Task: estimate the r2SCAN result for largely disordered CaPt on amorphous Al2O3 with 2 O/nm² between them (remark: a learned potential made the glass).
Answer: work function of the parted electrode 3.042 eV and unrelaxed work of separation 3.205 J/m²

Task: estimate the r2SCAN+rVV10 result for P6_3/mmc tungsten diselenide (0001) covered by R-3 La4Ti3O12 (0001).
Answer: work of separation 0.50 J/m², shortest distance across 3.22 Å and interface dipole -0.28 eV